Calculated properties

Compound  Symmetry  Method  Remark  ΔE relative to P-62c [meV per atom]
orthorhombic Mg$_{2}$Ga  Pnma, No. 62  r²SCAN+rVV10  doubtful: it includes the strain energy of another functional's geometry  6.73